Computed values

crystal & space group & functional & minimum distance between any two atoms [Å] \\
\hline
C$_4$Si$_3$Ti & Cm, monoclinic & HSE & 1.862 \\
PbO2 & C2/m & r²SCAN & 2.153 \\
RhPt2Ge4 & C2/m & r²SCAN & 2.498 \\
C$_2$MnSc$_2$ & C2/m, monoclinic & r²SCAN & 1.788 \\
MoTa$_3$ & P2$_1$/m, monoclinic & r²SCAN & 2.704 \\
Ga$_2$SSe$_2$ & Cm, monoclinic & HSE & 2.325 \\
AuCu$_2$Pd$_2$ & C2/m, monoclinic & r²SCAN & 2.596 \\
Ba2CN2I2 & C2/m & HSE & 1.230 \\